With LAK + defect scattering theory, we obtain for the point defect Cl_Ca in Al4Ca (I4/mmm, no. 139) (remark: not checked against measurements) an isotropic average of the dilute-limit defect resistivity per at.% of 11.0 μΩ cm per at.%.

Calculations on the gas-phase dissociation tBuSH⁺ → (CH3)2CSH⁺ + CH3 (parent molecule: tert-butanethiol) with ωB97M-V//ωB97X-D3(BJ) (remark: not checked against measurements) yield a dissociation energy at 0 K of 0.97 eV.

With collision-limit rate theory on PW6B95-D3(BJ)//ωB97X-D3(BJ), we obtain for the gas-phase ligand exchange ScCp3 + AlH3 → ScHCp2 + AlH2Cp (remark: not checked against measurements; no saddle was found, and the real rate may be far lower; the pair may be trapped as a complex) a log10 of an upper limit on the rate constant (cm³ molecule⁻¹ s⁻¹) at 100 °C in the high-pressure limit of -11.2, a log10 of an upper limit on the rate constant (cm³ molecule⁻¹ s⁻¹) at 200 °C in the high-pressure limit of -10.2, a log10 of an upper limit on the rate constant (cm³ molecule⁻¹ s⁻¹) at 300 °C in the high-pressure limit of -9.7 and a log10 of an upper limit on the rate constant (cm³ molecule⁻¹ s⁻¹) at 400 °C in the high-pressure limit of -9.5.

Calculations on extra H atom at an interstitial site near the amorphous Al2O3/amorphous In3GaZn2O8 interface (host a-Al2O3, depth from interface 1: 3.2 Å, bonded neighbors: 1 O at q = +1, 3 Al at q = -1, Fermi level: VBM of a-In3GaZn2O8, reservoir: H2 molecules) with DFT (r2SCAN) (remark: one site in one model; not checked against measurements) yield a formation energy (q = +1) of -1.84 eV, a formation energy (q = 0) of 2.43 eV and a formation energy (q = -1) of 3.88 eV.